DFT results

We ran DD-r2SCANH on Rb3NaBe2F8 (P-3m1) and found that its calculated largest gap near E$_F$ is 13.08 eV and its calculated ε(lowest unoccupied) − ε(highest occupied) is 13.08 eV.